{"compound": "(CH₃)₂NNH₂* → N(CH₃)₂* + NH₂* on the Mo(110) surface with 1.7 PhEt nm⁻² preadsorbed", "system": "1.75 nm² cell, PhEt: ethylbenzene", "method": "rev-vdW-DF2", "remark": "this method missed its lab check on clean surfaces' barriers; the search may have missed a lower arrangement of the layer", "activation barrier relative to the adsorbed reactant [eV]": 0.40}
{"compound": "SiCl₄(ads) → SiCl₃(ads) + Cl(ads) on Si-terminated CoSi₂(111) at an Cl precoverage of 9.0 nm⁻²", "system": "1.12 nm² surface supercell", "method": "RPBE//rev-vdW-DF2", "remark": "the surface itself rearranges; the barrier may be too high, as the path starts above the reactants' lowest state; the saddle has no imaginary mode on a rigid slab; the layer rearranges into a higher form than its reference, and a lower one may exist; may include a further rebuilding of the surface; the saddle is mainly another motion than the bond's breaking; the reactant is unbound in this method, so this means little", "activation barrier relative to the adsorbed reactant [eV]": 4.30}
{"compound": "Al(C₂H₅)₃Cl* → Al(C₂H₅)₃* + Cl* step on the (101) face of Al/Cu-terminated θ-CuAl₂", "method": "RPBE//rev-vdW-DF2", "remark": "only an estimate, as no saddle converged", "activation barrier relative to the adsorbed reactant [eV]": 0.26}
{"compound": "reaction Ru(EtCp)(dmpd)* → Ru(EtCp)* + dmpd* on Ru(10-15) precovered with 5.9 NH per nm²", "system": "1.69 nm² cell, dmpd: 2,4-dimethylpentadienyl", "method": "RPBE//rev-vdW-DF2", "remark": "the layer rearranges into a higher form than its reference, and a lower one may exist; the search may have missed a lower arrangement of the layer; the reactant is unbound in this method, so this means little", "activation barrier relative to the adsorbed reactant [eV]": 0.66}
{"compound": "the reaction CHC* → C2* + H* on Ir(100)", "method": "rev-vdW-DF2", "remark": "this method missed its lab check", "activation barrier relative to the adsorbed reactant [eV]": 1.34}
{"compound": "adsorbed CH₃N(CH₃)CHC(CH₃)O splitting into adsorbed N(CH₃)₂ and CH₃C(CH)O on the η2-CuAl(001) slab (Al/Cu-terminated, axes b < c < a)", "method": "RPBE//rev-vdW-DF2", "activation barrier relative to the adsorbed reactant [eV]": 0.56}
{"compound": "reaction RhCp(CO)2* → Rh(CO)2* + (Cp)* on Rh(211) precovered with 7.9 NH per nm²", "system": "1.78 nm² surface supercell", "method": "rev-vdW-DF2", "remark": "this method missed its lab check on clean surfaces' barriers; an adsorbate's ring lies on the surface, and has nearly left its metal", "activation barrier relative to the adsorbed reactant [eV]": 1.04}
{"compound": "reaction Al(CH3CH(CH2)CH3)3* → Al(CH3CH(CH2)CH3)2* + CH3CH(CH2)CH3* on Al/Ni-terminated NiAl(110) precovered with 1.2 iPr-amd per nm²", "system": "1.64 nm² cell, iPr-amd: N,N'-diisopropylacetamidinate", "method": "optB88-vdW//rev-vdW-DF2", "remark": "the same calculation in rev-vdW-DF2 missed its lab check on clean surfaces' barriers; it may split as it lands; getting through the layer probably has a higher barrier", "activation barrier relative to the adsorbed reactant [eV]": 0.24}